Calculated properties

Ag2Te2Se (R-3m, rhombohedral); r²SCAN+rVV10; bulk elastic modulus 60 GPa
Pt12AlSn8Sb3Te12 (P1, triclinic); r²SCAN+rVV10; bulk elastic modulus 111 GPa
Li2Ir (P63/mmc, hexagonal); r²SCAN; bulk elastic modulus 76 GPa
LiCu6O8 (Fm-3m, cubic); r²SCAN; bulk elastic modulus 141 GPa
Ag18AuHg3In6 (P63/m); r²SCAN; bulk elastic modulus 87 GPa
Ti6RhGa (P4/mmm, tetragonal); r²SCAN; bulk elastic modulus 132 GPa
TiVB2C (R-3m, rhombohedral); r²SCAN; bulk elastic modulus 274 GPa
TiFeCuSb (F-43m); r²SCAN; bulk elastic modulus 128 GPa
PtTe6 (R-3, rhombohedral); r²SCAN+rVV10; bulk elastic modulus 62 GPa
CsSc3O5 (Pnma, orthorhombic); r²SCAN; bulk elastic modulus 103 GPa
ordered BaGe0.5Si1.5 (Pnma, orthorhombic); r²SCAN; bulk elastic modulus 33 GPa
IrZn (P-6m2, hexagonal); PBEsol; bulk elastic modulus 240 GPa